DFT-PBEsol predicts that the band of the symmetric In-O stretch of OH bonded to In (mixed with the bend of OH bonded to In and Si; one mode per cell) at the reacting site before the step In-O-H* + HfCl4 → In-O-HfCl3* + HCl (earlier: InMe3 binds at O-H and loses Me as CH4, then H2O replaces the grafted group's Me with OH, releasing CH4 (twice)) on (101)-oriented alpha-cristobalite SiO₂ with 4.9 Q3 Si-OH surface sites per nm² (1.6 nm² cell) has a bond length averaged over the stretching bonds of 2.023 Å.